compound; symmetry; theory; magnetic moment per atom [Bohr magnetons per atom]
Y3NiGe3; C2/m; DFT-r2SCAN; 0.0
ZnSnF6; R-3, #148; DFT-r2SCAN; 0.0